Relaxed structures from a DFT study of Ti(N(CH3)2)3Cp adsorbed on Si-terminated C54-TiSi2(111) precovered with 3.3 N(CH3)2 per nm²

They can include metastable forms and reference structures, such as a clean host or a free molecule. Learned potentials proposed many of the starting structures, and made any amorphous part.

A slab (C23H59N9Si64Ti33), relaxed in rev-vdW-DF2 with the first 40 atoms held:
188
Lattice="13.9682 0 0 -5.9337 13.0041 0 0 0 30" pbc="T T F"
Si 10.981 0.555 6
Si 1.509 2.181 6
Si 6.006 3.806 6
Si 10.502 5.432 6
Si 1.03 7.057 6
Si 5.526 8.683 6
Si -3.946 10.308 6
Si 0.551 11.934 6
Si 8.08 1.548 6.934
Si -1.392 3.174 6.934
Si 3.104 4.799 6.934
Si 7.601 6.425 6.934
Si -1.871 8.05 6.934
Si 2.625 9.676 6.934
Si 7.122 11.301 6.934
Si -2.35 12.927 6.934
Ti 13.449 0.798 7.256
Ti 3.977 2.423 7.256
Ti 8.473 4.049 7.256
Ti -0.999 5.674 7.256
Ti 3.498 7.3 7.256
Ti 7.994 8.925 7.256
Ti -1.478 10.551 7.256
Ti 3.019 12.176 7.256
Ti 6.051 0.165 8.19
Ti 10.548 1.791 8.19
Ti 1.076 3.416 8.19
Ti 5.572 5.042 8.19
Ti 10.068 6.667 8.19
Ti 0.597 8.293 8.19
Ti 5.093 9.918 8.19
Ti -4.379 11.544 8.19
Si 1.948 1.04 8.512
Si 6.445 2.666 8.512
Si 10.941 4.291 8.512
Si 1.469 5.917 8.512
Si 5.965 7.542 8.512
Si -3.506 9.168 8.512
Si 0.99 10.793 8.512
Si 5.486 12.419 8.512
Si 8.485 0.463 9.441
Si 12.984 2.074 9.448
Si 3.519 3.699 9.446
Si 3.053 8.575 9.437
Si 7.527 10.212 9.436
Si -1.954 11.827 9.44
Si 8.03 5.335 9.453
Si -1.447 6.944 9.46
Si 4.333 1.299 9.739
Si 8.833 2.931 9.728
Si -0.631 4.536 9.718
Si 3.861 6.165 9.71
Si 8.357 7.802 9.708
Si -1.124 9.414 9.715
Si 3.373 11.054 9.738
Si 7.883 12.681 9.748
Si 10.944 0.676 10.567
Si 1.462 2.3 10.578
Si 5.97 3.941 10.587
Si 10.42 5.538 10.552
Si 0.963 7.134 10.553
Si 5.454 8.787 10.57
Si -4.046 10.41 10.572
Si 0.518 12.042 10.593
Ti 6.811 1.542 11.124
Ti 11.308 3.164 11.111
Ti 1.853 4.775 11.114
Ti 6.342 6.428 11.107
Ti 1.358 9.621 11.085
Ti 5.853 11.27 11.129
Ti -3.622 12.896 11.125
Ti -3.13 8.041 11.158
Ti -1.047 5.746 11.889
Ti 3.462 7.368 11.875
Ti 7.832 9.004 11.866
Ti -1.625 10.581 11.889
Ti 13.363 0.841 12.018
Ti 3.922 2.472 12.025
Ti 8.41 4.158 11.958
Ti 2.894 12.21 12.02
Si 3.827 9.832 12.144
Si 4.812 0.061 12.152
Si 9.288 1.752 12.154
Si -0.17 3.394 12.216
Si 4.344 5.016 12.205
Si 8.746 6.697 12.208
Si -0.73 8.264 12.231
Si 8.366 11.451 12.228
Si 11.009 0.139 12.91
Si 1.569 1.794 12.931
Si 6.123 3.393 12.946
Si 10.642 5.322 12.908
Si 1.176 6.942 12.923
Si 0.557 11.358 12.935
Si -3.892 9.926 13.092
Si 5.638 8.516 13.18
N 12.259 0.659 14.114
N 2.853 2.301 14.117
N 7.366 4.113 14.075
N 1.847 11.858 14.111
H 11.633 2.689 14.227
H 6.358 5.986 14.155
H 2.204 4.323 14.26
H 7.008 0.802 14.367
H 2.443 9.836 14.428
H 3.389 0.278 14.514
H 8.47 2.363 14.544
H 6.855 11.643 14.533
H -2.966 7.712 14.575
C 6.989 5.348 14.783
N -3.751 9.647 14.827
C 12.028 1.896 14.876
C 2.641 3.539 14.891
N 5.598 8.406 14.931
C 7.481 0.011 14.963
C 3.342 1.247 15.029
C 8.094 3.264 15.034
H 3.6 7.757 15.034
C 2.441 10.8 14.954
C 6.77 12.61 15.048
H -1.354 5.77 15.104
H 7.9 5.912 15.051
H 7.607 9.004 15.11
H 3.486 11.063 15.202
H -0.987 2.245 15.311
H 3.609 3.902 15.28
H -4.418 11.573 15.307
H 8.417 0.395 15.404
H 4.357 1.505 15.38
H 8.961 3.828 15.415
C -3.196 8.426 15.38
H 7.757 12.881 15.46
H 11.311 1.716 15.701
H 1.965 3.35 15.748
H 6.437 5.104 15.712
C 4.457 7.953 15.698
C 6.753 8.726 15.748
C -4.013 10.68 15.804
H 0.865 12.73 15.787
H 2.676 1.156 15.909
H 7.451 2.984 15.893
H 1.865 10.692 15.889
H 6.056 12.507 15.888
H -0.449 4.508 15.973
H 1.15 8.28 16.035
H -2.267 8.61 15.95
H 10.544 5.141 16.136
C -0.818 5.553 16.051
H 0.055 6.215 16.094
H 10.047 7.941 16.067
H 4.681 7.012 16.244
H -3.089 10.976 16.34
H 7.058 7.863 16.376
H 6.537 9.569 16.437
H 4.155 8.706 16.453
H -0.46 10.131 16.574
H 9.22 10.342 16.564
H 11.421 3.806 16.918
C 11.118 4.865 17.047
C 1.209 8.14 17.136
N -1.693 5.718 17.205
H 1.533 7.111 17.335
H 1.998 8.827 17.507
C -0.343 9.844 17.643
N -0.065 8.428 17.783
H 10.444 4.914 17.911
H 0.492 10.456 18.045
H -1.259 10.139 18.166
H -0.176 4.022 18.428
H 9.739 6.936 18.435
Ti -1.085 6.947 18.571
H -3.124 9.352 18.651
H 1.571 4.158 18.806
C 0.549 4.445 19.135
C 10.513 7.212 19.147
N 0.411 5.884 19.202
C -2.864 8.488 19.256
H 2.418 6.223 19.79
H 0.39 3.965 20.124
C -2.836 6.356 20.094
C 1.383 6.466 20.108
H 1.288 7.561 20.132
H 10.925 5.298 20.24
C -1.876 8.432 20.277
H -1.227 9.248 20.587
C -1.866 7.115 20.8
H 1.269 6.085 21.145
H -1.213 6.742 21.586

A slab (C23H59N9Si64Ti33), relaxed in rev-vdW-DF2 with the first 40 atoms held:
188
Lattice="13.9682 0 0 -5.9337 13.0041 0 0 0 30" pbc="T T F"
Si 10.981 0.555 6
Si 1.509 2.181 6
Si 6.006 3.806 6
Si 10.502 5.432 6
Si 1.03 7.057 6
Si 5.526 8.683 6
Si -3.946 10.308 6
Si 0.551 11.934 6
Si 8.08 1.548 6.934
Si -1.392 3.174 6.934
Si 3.104 4.799 6.934
Si 7.601 6.425 6.934
Si -1.871 8.05 6.934
Si 2.625 9.676 6.934
Si 7.122 11.301 6.934
Si -2.35 12.927 6.934
Ti 13.449 0.798 7.256
Ti 3.977 2.423 7.256
Ti 8.473 4.049 7.256
Ti -0.999 5.674 7.256
Ti 3.498 7.3 7.256
Ti 7.994 8.925 7.256
Ti -1.478 10.551 7.256
Ti 3.019 12.176 7.256
Ti 6.051 0.165 8.19
Ti 10.548 1.791 8.19
Ti 1.076 3.416 8.19
Ti 5.572 5.042 8.19
Ti 10.068 6.667 8.19
Ti 0.597 8.293 8.19
Ti 5.093 9.918 8.19
Ti -4.379 11.544 8.19
Si 1.948 1.04 8.512
Si 6.445 2.666 8.512
Si 10.941 4.291 8.512
Si 1.469 5.917 8.512
Si 5.965 7.542 8.512
Si -3.506 9.168 8.512
Si 0.99 10.793 8.512
Si 5.486 12.419 8.512
Si 8.505 0.452 9.45
Si 13.006 2.067 9.439
Si 3.511 3.706 9.437
Si 8.004 5.33 9.435
Si -1.472 6.963 9.435
Si 3.029 8.593 9.444
Si 7.534 10.202 9.448
Si -1.936 11.833 9.445
Si 4.336 1.293 9.703
Si 8.827 2.923 9.697
Si -0.65 4.548 9.732
Si 3.847 6.181 9.74
Si 8.352 7.802 9.738
Si -1.12 9.435 9.734
Si 3.386 11.056 9.736
Si 7.883 12.664 9.713
Si 5.913 3.901 10.541
Si 10.905 0.628 10.558
Si 1.446 2.272 10.571
Si 10.461 5.535 10.586
Si 0.996 7.177 10.572
Si 5.488 8.801 10.575
Si -3.984 10.443 10.594
Si 0.512 12.065 10.583
Ti 6.815 1.544 11.073
Ti 11.314 3.12 11.076
Ti 1.808 4.756 11.089
Ti 6.32 6.382 11.133
Ti -3.146 8.032 11.119
Ti 1.358 9.674 11.146
Ti 5.86 11.28 11.121
Ti -3.599 12.926 11.118
Ti 13.421 0.857 11.88
Ti 3.852 2.483 11.873
Ti 8.336 4.101 11.875
Ti -1.132 5.676 12.022
Ti 3.389 7.353 12.024
Ti 7.935 8.966 12.023
Ti -1.528 10.633 12.008
Ti 2.958 12.284 11.954
Si -0.177 3.316 12.149
Si 4.207 4.987 12.131
Si 8.827 6.574 12.147
Si -0.671 8.208 12.135
Si 4.819 0.163 12.197
Si 9.24 1.791 12.171
Si 3.846 9.889 12.179
Si 8.362 11.511 12.208
Si 11.15 0.469 12.931
Si 6.068 3.645 12.911
Si 10.495 4.865 12.921
Si 1.046 6.574 12.911
Si 5.575 8.274 12.922
Si 0.673 11.559 12.95
Si -3.833 9.878 12.952
Si 1.64 1.986 13.178
H 6.816 1.177 14.114
N -2.201 5.31 14.127
N 2.308 6.995 14.137
N 6.861 8.769 14.105
N -2.58 10.586 14.088
N 1.896 12.308 14.084
H -3.581 12.464 14.152
H 6.266 10.805 14.26
H 12.299 3.269 14.418
H 2.764 4.934 14.417
H -2.894 7.288 14.36
H 1.624 8.973 14.389
H 7.342 6.728 14.471
H -1.456 8.849 14.568
H 3.013 10.575 14.589
C 7.435 0.55 14.767
C -2.96 11.825 14.789
N 1.604 1.9 14.933
C 6.654 9.997 14.893
H 8.337 1.122 15.047
H -0.388 1.237 15.043
C -1.692 4.213 14.977
C 2.796 5.881 14.973
C -2.464 6.483 14.968
C 7.33 7.69 15.001
C 2.065 8.166 14.987
H 3.608 2.515 15.101
C -1.858 9.742 15.055
C 2.638 11.488 15.059
H -2.05 12.386 15.065
H -0.666 4.447 15.31
H 3.841 6.071 15.271
H 8.354 7.911 15.349
H 7.615 10.325 15.327
H -1.52 6.831 15.423
H 3.018 8.515 15.423
H 3.509 12.066 15.416
H 8.153 4.735 15.523
H -1.005 10.318 15.457
H 6.86 0.319 15.685
C 0.466 1.446 15.707
C 2.763 2.22 15.745
H 5.747 4.46 15.699
H 5.938 9.814 15.718
H -3.524 11.585 15.711
H 10.796 6.233 15.78
H 1.375 7.916 15.817
H 11.629 4.083 15.866
H 2.171 5.778 15.882
H 6.671 7.597 15.884
H -2.511 9.447 15.9
H 2.006 11.229 15.932
H 0.7 0.513 16.261
H 3.083 1.355 16.36
H 2.547 3.056 16.442
H 0.156 2.204 16.454
C 8.247 4.54 16.611
H 8.457 3.453 16.719
H 6.078 3.1 16.792
C 5.904 4.198 16.768
H 9.117 5.093 16.987
H 4.976 4.398 17.317
N 7.034 4.912 17.328
H 4.507 6.676 17.33
H 9.563 8.787 17.404
H 10.787 6.825 17.98
H 5.914 8.862 17.962
H 7.964 9.111 18.11
C 4.938 6.89 18.304
C 8.932 8.638 18.306
N 8.798 7.226 18.619
C 5.694 8.037 18.634
Ti 7.204 6.105 18.845
C 10.129 6.683 18.863
H 7.464 3.045 19.033
H 10.085 5.611 19.092
H 9.428 9.192 19.132
H 4.392 5.088 19.52
C 4.876 6.06 19.451
H 10.624 7.202 19.71
C 7.795 3.363 20.029
C 6.101 7.924 19.991
N 7.92 4.804 20.089
H 8.764 2.87 20.253
C 5.589 6.705 20.497
H 6.713 8.639 20.537
H 7.066 2.981 20.775
C 8.397 5.234 21.389
H 8.501 6.329 21.429
H 5.732 6.317 21.502
H 9.39 4.794 21.612
H 7.715 4.921 22.208

A slab (C23H59N9Si64Ti33), relaxed in rev-vdW-DF2 with the first 40 atoms held:
188
Lattice="13.9682 0 0 -5.9337 13.0041 0 0 0 30" pbc="T T F"
Si 10.981 0.555 6
Si 1.509 2.181 6
Si 6.006 3.806 6
Si 10.502 5.432 6
Si 1.03 7.057 6
Si 5.526 8.683 6
Si -3.946 10.308 6
Si 0.551 11.934 6
Si 8.08 1.548 6.934
Si -1.392 3.174 6.934
Si 3.104 4.799 6.934
Si 7.601 6.425 6.934
Si -1.871 8.05 6.934
Si 2.625 9.676 6.934
Si 7.122 11.301 6.934
Si -2.35 12.927 6.934
Ti 13.449 0.798 7.256
Ti 3.977 2.423 7.256
Ti 8.473 4.049 7.256
Ti -0.999 5.674 7.256
Ti 3.498 7.3 7.256
Ti 7.994 8.925 7.256
Ti -1.478 10.551 7.256
Ti 3.019 12.176 7.256
Ti 6.051 0.165 8.19
Ti 10.548 1.791 8.19
Ti 1.076 3.416 8.19
Ti 5.572 5.042 8.19
Ti 10.068 6.667 8.19
Ti 0.597 8.293 8.19
Ti 5.093 9.918 8.19
Ti -4.379 11.544 8.19
Si 1.948 1.04 8.512
Si 6.445 2.666 8.512
Si 10.941 4.291 8.512
Si 1.469 5.917 8.512
Si 5.965 7.542 8.512
Si -3.506 9.168 8.512
Si 0.99 10.793 8.512
Si 5.486 12.419 8.512
Si 8.505 0.452 9.448
Si 13.005 2.068 9.439
Si 3.512 3.705 9.437
Si 8.003 5.329 9.436
Si -1.474 6.963 9.436
Si 3.031 8.592 9.443
Si 7.534 10.202 9.448
Si -1.935 11.833 9.444
Si 4.336 1.292 9.703
Si 8.827 2.923 9.698
Si -0.65 4.548 9.733
Si 3.849 6.18 9.743
Si 8.352 7.801 9.737
Si -1.12 9.435 9.733
Si 3.385 11.055 9.733
Si 7.883 12.664 9.711
Si 5.913 3.901 10.543
Si 10.902 0.63 10.557
Si 1.446 2.271 10.57
Si 10.46 5.534 10.588
Si 0.997 7.174 10.569
Si 5.493 8.801 10.579
Si -3.986 10.443 10.589
Si 0.516 12.064 10.585
Ti 6.815 1.544 11.071
Ti 11.313 3.121 11.08
Ti 1.809 4.754 11.089
Ti 6.322 6.382 11.138
Ti -3.147 8.032 11.12
Ti 1.358 9.668 11.138
Ti 5.858 11.283 11.117
Ti -3.598 12.925 11.117
Ti 13.42 0.858 11.878
Ti 3.852 2.478 11.875
Ti 8.335 4.102 11.877
Ti -1.134 5.674 12.023
Ti 3.391 7.348 12.031
Ti 7.933 8.974 12.016
Ti -1.529 10.629 12.006
Ti 2.958 12.28 11.95
Si -0.177 3.315 12.147
Si 4.21 4.982 12.136
Si 8.828 6.577 12.149
Si -0.673 8.204 12.133
Si 4.824 0.158 12.193
Si 9.236 1.79 12.174
Si 3.847 9.882 12.171
Si 8.361 11.516 12.205
Si 11.148 0.472 12.928
Si 6.071 3.636 12.917
Si 10.493 4.872 12.93
Si 1.044 6.573 12.907
Si 5.581 8.265 12.928
Si -3.836 9.887 12.946
Si 0.675 11.527 12.944
Si 1.638 1.983 13.176
H 6.811 1.145 14.102
N -2.2 5.294 14.143
N 2.298 6.983 14.144
N 6.864 8.817 14.095
N -2.582 10.586 14.086
N 1.905 12.281 14.066
H -3.564 12.474 14.149
H 6.176 10.825 14.23
H 12.294 3.247 14.401
H 2.757 4.92 14.413
H -2.906 7.261 14.411
H 1.622 8.963 14.395
H 7.432 6.806 14.494
H -1.481 8.836 14.565
H 3.032 10.556 14.576
C 7.43 0.515 14.752
C -2.951 11.828 14.787
N 1.596 1.897 14.933
C 6.627 10.051 14.865
H 8.321 1.093 15.048
H -0.395 1.231 15.039
C -1.686 4.185 14.971
C 2.756 5.859 14.984
C -2.443 6.459 14.998
C 7.391 7.78 15.003
C 2.054 8.152 14.995
C 2.651 11.468 15.042
H 3.597 2.515 15.1
C -1.873 9.731 15.054
H -2.036 12.379 15.065
H -0.655 4.41 15.298
H 3.783 6.055 15.339
H 8.414 8.052 15.322
H 7.586 10.437 15.254
H -1.488 6.818 15.419
H 3.004 8.495 15.441
H 3.518 12.053 15.398
H -1.015 10.296 15.461
H 6.848 0.271 15.663
C 0.459 1.437 15.704
C 2.755 2.212 15.744
H 5.954 9.849 15.722
H -3.52 11.593 15.708
H 10.854 6.198 15.84
H 1.354 7.903 15.817
H 11.643 4.046 15.864
H 5.886 5.059 15.906
H 2.094 5.739 15.864
H 6.751 7.691 15.9
H -2.533 9.441 15.896
H 2.019 11.208 15.915
H 0.694 0.501 16.252
H 8.499 5.598 16.295
H 3.08 1.341 16.351
C 6.616 4.397 16.367
H 0.148 2.19 16.456
H 2.54 3.04 16.452
C 7.989 4.678 16.567
H 5.384 2.609 16.901
C 6.355 3.1 16.884
C 8.58 3.55 17.2
H 4.758 6.934 17.262
C 7.573 2.579 17.392
H 9.62 3.443 17.498
H 7.713 1.615 17.873
H 6.298 7.321 18.088
H 3.399 4.981 18.187
C 5.282 6.931 18.243
H 9.987 5.397 18.266
Ti 6.925 4.511 18.721
H 9.736 7.118 18.669
N 5.326 5.614 18.845
H 4.738 7.646 18.895
H 5.709 1.545 18.966
C 9.617 6.076 19.04
C 3.992 5.118 19.118
N 8.237 5.8 19.395
H 4.039 4.151 19.635
H 3.426 5.831 19.752
H 10.284 5.977 19.921
C 5.9 1.857 20
N 6.432 3.202 20.072
H 8.003 7.787 20.109
C 7.83 6.74 20.434
H 6.586 1.119 20.465
H 4.94 1.785 20.551
H 6.765 6.629 20.673
H 8.417 6.594 21.363
C 6.55 3.604 21.465
H 6.983 4.606 21.562
H 7.196 2.903 22.031
H 5.559 3.609 21.966
